First-principles data

O6TiU2 (#15)
functional: r2SCAN+U
density: 8.97 g/cm³
energy above competing phases: 15 meV/atom

Lu4Ni3O9 (P-1)
functional: r2SCAN
density: 9.21 g/cm³
energy above competing phases: 119 meV/atom
cohesive energy: 6.28 eV/atom

yttrium(III) selenide (#164)
functional: r2SCAN+rVV10
density: 4.83 g/cm³
cohesive energy: 5.47 eV/atom
experiment: Y2Se3 (Fddd): density = 5.13 g/cm³

AgBr3Cs (#139)
functional: r2SCAN+rVV10
density: 5.13 g/cm³
cohesive energy: 2.78 eV/atom
states at Fermi level: 0.216 per eV per atom

HfMnGe (P-62m)
functional: r2SCAN
density: 10.23 g/cm³
energy above competing phases: -135 meV/atom
cohesive energy: 5.12 eV/atom
states at Fermi level: 0.39 per eV per atom

HfTaCo4 (P4/mmm), no spin
functional: r2SCAN
density: 12.48 g/cm³
cohesive energy: 5.36 eV/atom
states at Fermi level: 1.91 per eV per atom

CuNbRe2S4 (#2)
functional: PBE
density: 7.79 g/cm³
energy above competing phases: 81 meV/atom
cohesive energy: 5.36 eV/atom

Li2N2Si (#19)
functional: r2SCAN
density: 2.42 g/cm³
energy above competing phases: 60 meV/atom
cohesive energy: 4.54 eV/atom

RhSn (#221)
functional: PBE
density: 10.54 g/cm³
cohesive energy: 4.75 eV/atom
states at Fermi level: 0.85 per eV per atom

CsO4RhSn (#59)
functional: r2SCAN+rVV10
density: 5.94 g/cm³
cohesive energy: 4.68 eV/atom

MgHf2Ta4Rh4 (R-3m)
functional: PBE
density: 13.42 g/cm³
energy above competing phases: 56 meV/atom
cohesive energy: 6.87 eV/atom
states at Fermi level: 0.74 per eV per atom

CoSnO3 (R-3)
functional: PBE
density: 6.40 g/cm³
energy above competing phases: 173 meV/atom
cohesive energy: 4.66 eV/atom
states at Fermi level: 0.04 per eV per atom